Calculated properties

monoclinic In₃CrNi₂O₆ (space group C2/m) / DFT-r2SCAN / mean bond length at the Cr site for 6-fold coordination: 1.963 angstrom / mean bond length at the Ni site for 6-fold coordination: 1.996 angstrom